Calculated properties

Formula	Space group	System	Method	Remark	Result
amorphous mixed oxide of indium, gallium and zinc in the atomic proportions 1:3:2	-	Zn atom (neighbours O at 1.98, 1.99, 2.01 and 2.18 Å; nearest metal Ga at 2.88 Å), no defects, quench #8	r²SCAN	not checked against measurements; a learned potential made the glass	initial-state Zn 1s core-level shift (CLS) from the mean Zn binding energy in the defect-free film 0.26 eV
the gas-phase ligand exchange TiH2F2 + AlH3 → TiH3F + AlH2F	-	-	collision-limit rate theory on ωB97M-V//ωB97X-D3(BJ)	not checked against measurements; no saddle was found, and the real rate may be far lower; the pair may be trapped as a complex	log10 of an upper limit on the rate constant (cm³ molecule⁻¹ s⁻¹) at 100 °C in the high-pressure limit -14.8; log10 of an upper limit on the rate constant (cm³ molecule⁻¹ s⁻¹) at 200 °C in the high-pressure limit -13.5; log10 of an upper limit on the rate constant (cm³ molecule⁻¹ s⁻¹) at 300 °C in the high-pressure limit -12.7; log10 of an upper limit on the rate constant (cm³ molecule⁻¹ s⁻¹) at 400 °C in the high-pressure limit -12.1
Si monovacancy near the interface between Si2N2O and Si(001)	-	site with 4 bonded Si neighbours, 2.1 Å into Si from interface 2	TASK	one site in one model; one charge is only metastable; the same calculation in HSE06 missed its lab check	(+2/+1) charge transition level above the Si VBM -0.48 eV; (+1/0) charge transition level above the Si VBM -0.13 eV; (0/-1) charge transition level above the Si VBM 1.03 eV
the gas-phase protolysis SiHI2CH3 + HI → SiHI3 + CH4	-	-	transition-state theory with Eckart tunneling on CCSD(T)//ωB97X-D3(BJ)	the same calculation in ωB97M-V missed its lab check on rates; its basis overbinds saddles with such heavy atoms, so the barrier is probably too low	log10 of the high-pressure-limit rate constant (cm³ molecule⁻¹ s⁻¹) at 100 °C -41.2; log10 of the high-pressure-limit rate constant (cm³ molecule⁻¹ s⁻¹) at 200 °C -35.3; log10 of the high-pressure-limit rate constant (cm³ molecule⁻¹ s⁻¹) at 300 °C -31.5; log10 of the high-pressure-limit rate constant (cm³ molecule⁻¹ s⁻¹) at 400 °C -28.8
SiCl3I(ads) → SiCl3(ads) + I(ads) on C54-TiSi2(131) (Si/Ti termination, a < b < c)	-	-	optB88-vdW//rev-vdW-DF2	the same calculation in rev-vdW-DF2 missed its lab check; an adsorbate has partly split; it probably has a faster way to split	forward activation barrier from the adsorbed reactant 0.20 eV
alpha-quartz SiO2	-	pair made of substitutional Ga on the Si site and a Cu interstitial (Ga_Si–Cu_i), charge -1, spin 1/2, about C1 symmetry, nucleus: O with 2 Si at 1.60 to 1.64 Å, 3.24 Å from the atom with the most spin	r2SCAN on HSE06 geometries	this charge is never the stable one	C_Q(¹⁷O) -4.97 MHz; ∫(ρ↑ − ρ↓) dV over the atom's Voronoi cell 0.036 electrons
wurtzite GaN	P6_3mc	pair made of substitutional In on the Ga site and a Li interstitial (In_Ga–Li_i), charge +1, atom: In with 4 N at 2.10 to 2.12 Å, part of the defect	r²SCAN	-	In Bader charge q (ground state) 1.56 e
metal–ferroelectric–metal stack (P4mm PbZr0.5Ti0.5O3 (001) film, NiAl (001) electrodes with Ni termination, short-circuited)	-	16 cation planes thick, ending in (Zr,Ti)O2 below and PbO above, ordered alloy, CsCl-type NiAl strained to fit the film, abrupt single-domain model, polarized toward the top interface	r2SCAN+rVV10	not checked against measurements	out-of-plane polarization at the film center normalized to the bulk value 95 %
O-vacancy defect near the interface of an amorphous ZrO2 film on amorphous Al2O3	-	3.2 Å deep in the a-ZrO2 layer measured from interface 1, bonded to 3 Zr	HISS	one site in one model; a metastable level in HSE06; the glass itself may hold the carrier; the same calculation in HSE06 missed its lab check	(+1/0) charge transition level above the VBM of amorphous ZrO2 5.00 eV
gas-phase ion-pair formation e⁻ + MnCp(CO)(OH2) → MnCp(OH2)⁻ (as loosely held pieces) + CO⁺ + e⁻	-	-	PBE0-D3(BJ)//ωB97X-D3(BJ)	not checked against measurements; a ground state's spin is unsure	thermodynamic energy threshold E_thr at 0 K 14.11 eV
the aqueous cleavage of the Hf-O bond of Hf(OH)F2-OHf(OH)3 (a cluster model of HfO2) by H3PO4	-	3 further explicit waters, etchant at 1 mol/L, a path on which the metal first binds the new group	ωB97M-V/C-PCM//B3LYP-D4	this method missed its lab check; in ωB97M-V/SMD it lies below a neighboring minimum, so is no barrier from that side; includes the metal's uptake of water; the metal may hold too few waters; forms with a further bridge, which can be much lower, were left out	G_rel of the 2nd TS (H transfer, 25 °C, reference: reactants at infinite separation) -149.4 kJ/mol
reaction H2* → 2 H* on Al-terminated Al3Ta(110) precovered with 8.6 CH3 per nm²	-	surface cell area 1.4 nm²	harmonic transition-state theory on RPBE//rev-vdW-DF2	the layer has a lower arrangement that the search missed; the saddle is mainly another motion than the bond's breaking	log10 k_fwd (s⁻¹) at 200 °C 1.3; log10 k_fwd (s⁻¹) at 300 °C 2.9; log10 k_fwd (s⁻¹) at 400 °C 4.1; log10 of the reactive sticking probability at 300 °C, assuming no blocking by the layer -9.5